Calculations on PbInCrF6 (space group P-31c, no. 163) with r2SCAN+U yield a nearest-neighbour Cr–F distance of 1.93 Å, a nearest-neighbour Pb–F distance of 2.50 Å and a nearest-neighbour In–F distance of 2.64 Å.
Calculations on Am3SbTe2 (space group Immm) with r2SCAN+rVV10 yield a magnetization M of 3.3 μB per atom.